DFT results

We ran MACE-MPA-0 (machine-learned potential) on tetragonal Hf₂TiRu (space group P4/mmm, No. 123) (remark: without LO-TO splitting) and found that its highest phonon wavenumber at q = 0 (without LO–TO splitting) is 208 cm^-1. We ran DFT-LDA on trigonal Mg₂TaS₃ (space group P3̄m1, No. 164) (remark: without LO-TO splitting) and found that its highest phonon wavenumber at q = 0 (without LO–TO splitting) is 385 cm^-1. We ran MACE-MPA-0 (machine-learned potential) on BaPdS3 (space group P63/mmc) (remark: without LO-TO splitting) and found that its highest phonon wavenumber at q = 0 (without LO–TO splitting) is 309 cm^-1. When orthorhombic C₃H₅Br₅NNb (space group Pna2₁, No. 33) is calculated with PET-MAD-S 1.6+D3(BJ) (machine-learned potential) (remark: without LO-TO splitting), the highest phonon wavenumber at q = 0 (without LO–TO splitting) is 3119 cm^-1. We ran DFT (r2SCAN) on rhombohedral NaAg₂InCl₆ (space group R3, No. 146) (remark: without LO-TO splitting) and found that its highest phonon wavenumber at q = 0 (without LO–TO splitting) is 274 cm^-1. When rhombohedral Au₆In (space group R3̄, No. 148) is calculated with PET-OMat-S (machine-learned potential) (remark: without LO-TO splitting), the highest phonon wavenumber at q = 0 (without LO–TO splitting) is 127 cm^-1. We ran DFT (PBEsol) on rhombohedral In₄Ga₂AlP₇ (space group R3m, No. 160) (remark: without LO-TO splitting) and found that its highest phonon wavenumber at q = 0 (without LO–TO splitting) is 441 cm^-1. When trigonal Ru₆Rh₄CuNi (space group P3m1, No. 156) is calculated with PET-OMat-S (machine-learned potential) (remark: without LO-TO splitting), the highest phonon wavenumber at q = 0 (without LO–TO splitting) is 272 cm^-1. When orthorhombic Ti₂Pt₃Ni₃ (space group Pmmm, No. 47) is calculated with EAM (force field) (remark: without LO-TO splitting), the highest phonon wavenumber at q = 0 (without LO–TO splitting) is 291 cm^-1. We ran PET-OMAD-S (machine-learned potential) on orthorhombic PbSn₂MgTe₄ (space group Pmm2, No. 25) (remark: without LO-TO splitting) and found that its highest phonon wavenumber at q = 0 (without LO–TO splitting) is 167 cm^-1. When rhombohedral Cu₄Sn (space group R3̄m, No. 166) is calculated with PET-OMat-S (machine-learned potential) (remark: without LO-TO splitting), the highest phonon wavenumber at q = 0 (without LO–TO splitting) is 229 cm^-1. We ran DFT (r2SCAN) on hexagonal SrMg₅ (space group P6/mmm, No. 191) (remark: without LO-TO splitting) and found that its highest phonon wavenumber at q = 0 (without LO–TO splitting) is 281 cm^-1. We ran MACE-MPA-0 (machine-learned potential) on Rh3Ga (space group Fm-3m) (remark: without LO-TO splitting) and found that its highest phonon wavenumber at q = 0 (without LO–TO splitting) is 166 cm^-1. We ran PET-OMat-S+D3(BJ) (machine-learned potential) on orthorhombic C₈H₁₀ (space group Pbca, No. 61) (-3% biaxial strain in the (100) plane) (remark: without LO-TO splitting) and found that its highest phonon wavenumber at q = 0 (without LO–TO splitting) is 3361 cm^-1. When tetragonal MgLa₂CoCu (space group P4/mmm, No. 123) is calculated with MACE-MPA-0 (machine-learned potential) (remark: without LO-TO splitting), the highest phonon wavenumber at q = 0 (without LO–TO splitting) is 372 cm^-1. We ran rVV10 on triclinic C₃₀H₁₂S₄ (space group P1̄, No. 2) (remark: without LO-TO splitting) and found that its highest phonon wavenumber at q = 0 (without LO–TO splitting) is 3178 cm^-1. When monoclinic Cs₂NiIClBr₂ (space group Pm, No. 6) is calculated with DFT (PBEsol) (remark: without LO-TO splitting), the highest phonon wavenumber at q = 0 (without LO–TO splitting) is 338 cm^-1. When HfPt2 (space group I4/mmm) is calculated with hybrid DFT (HSE06) (remark: without LO-TO splitting), the highest phonon wavenumber at q = 0 (without LO–TO splitting) is 157 cm^-1. We ran SevenNet-0 (machine-learned potential) on monoclinic Ag₇Pt (space group C2/m, No. 12) (remark: without LO-TO splitting) and found that its highest phonon wavenumber at q = 0 (without LO–TO splitting) is 162 cm^-1. We ran SG4 on Ca3Sc2O6 (space group I4/mmm) (remark: without LO-TO splitting) and found that its highest phonon wavenumber at q = 0 (without LO–TO splitting) is 709 cm^-1. When tetragonal FeCoAl₂ (space group P4/mmm, No. 123) is calculated with SevenNet-0 (machine-learned potential) (remark: without LO-TO splitting), the highest phonon wavenumber at q = 0 (without LO–TO splitting) is 329 cm^-1. We ran PET-OMat-S (machine-learned potential) on cubic KFeO₃ (space group Pm3̄m, No. 221) (remark: without LO-TO splitting) and found that its highest phonon wavenumber at q = 0 (without LO–TO splitting) is 445 cm^-1. When ZrTaNb (space group P3m1) is calculated with DFT (PBEsol) (remark: without LO-TO splitting), the highest phonon wavenumber at q = 0 (without LO–TO splitting) is 151 cm^-1. We ran MACE-MPA-0 (machine-learned potential) on rhombohedral Al₇Sb₅As₂ (space group R3m, No. 160) (remark: without LO-TO splitting) and found that its highest phonon wavenumber at q = 0 (without LO–TO splitting) is 328 cm^-1. We ran r2SCAN+D3(BJ) on monoclinic C₁₈H₁₂N₂O₂ (space group C2, No. 5) (at 6 GPa) (remark: without LO-TO splitting) and found that its highest phonon wavenumber at q = 0 (without LO–TO splitting) is 3305 cm^-1. When tetragonal Y₂PtZn (space group P4/mmm, No. 123) is calculated with hybrid DFT (HSE06) (remark: without LO-TO splitting), the highest phonon wavenumber at q = 0 (without LO–TO splitting) is 192 cm^-1. When monoclinic Zr₂TiPd₂Ni₂As₄ (space group Pm, No. 6) is calculated with DFT (PBEsol) (remark: without LO-TO splitting), the highest phonon wavenumber at q = 0 (without LO–TO splitting) is 302 cm^-1. When tetragonal Au₃PS₄ (space group I4̄2m, No. 121) is calculated with DFT (PBEsol) (remark: without LO-TO splitting), the highest phonon wavenumber at q = 0 (without LO–TO splitting) is 420 cm^-1. When tetragonal MoPt₄ (space group I4/mmm, No. 139) is calculated with PET-MAD-S 1.6 (machine-learned potential) (remark: without LO-TO splitting), the highest phonon wavenumber at q = 0 (without LO–TO splitting) is 242 cm^-1. We ran r2SCAN+D3(BJ) on monoclinic Si₂H₂Cl₄ (space group P2₁/c, No. 14) (at 1 GPa) (remark: without LO-TO splitting) and found that its highest phonon wavenumber at q = 0 (without LO–TO splitting) is 2305 cm^-1. When triclinic C₂₃H₁₁F₅O₂S₂ (space group P1̄, No. 2) is calculated with rVV10 (remark: without LO-TO splitting), the highest phonon wavenumber at q = 0 (without LO–TO splitting) is 3181 cm^-1. When tetragonal Ti₂Nb₃Ru₅ (space group P4/mmm, No. 123) is calculated with hybrid DFT (HSE06) (remark: without LO-TO splitting), the highest phonon wavenumber at q = 0 (without LO–TO splitting) is 310 cm^-1.